crystal  case  theory  remark  ¹⁷O quadrupolar coupling constant C_Q [MHz]  quadrupolar asymmetry
amorphous InGaZnO4 (cooled at 3 K/ps)  O atom (bonded to 1 In and 2 Ga; 2.62 Å from the defect) at an O vacancy (charge +2; the missing O was bonded to 1 In and 2 Ga; nearest metals Ga at 2.2 Å, In at 2.5 Å, Ga at 2.7 Å, Ga at 3.2 Å and In at 3.7 Å)  r²SCAN  such values missed their lab check; a learned potential made the glass; includes a lasting rearrangement of the glass  5.34  0.14